DFT results

Calculations on Co4B6O13 [I-43m] with r2SCAN+rVV10 (remark: not the ground state) yield a max. atomic spin moment ms of 2.556 μ_B. Calculations on the neutral calcium self-interstitial (Ca_i) in Sn2Pt4LaCa [P-6m2] (32-atom supercell, elemental reference states) with MACE-MPA-0 (machine-learned potential) yield an E_f of 0.01 eV. Calculations on Pd substituting for Ni in CaNiN [P42/mmc] (25% Pd) with DFT-r2SCAN yield a cell length c of 6.971 Å, an average nearest-neighbor distance at the 2-coordinate dopant site of 1.956 Å and a lattice volume change on a per-atom basis of 3.573 %. Calculations on cadmium substituting for indium (Cd_In) (site 2 of 3) in In4Pd3RhSr2 [C222] (1 in every 12 substituted) with DFT-PBEsol yield an energy of substitution of 0.37 eV.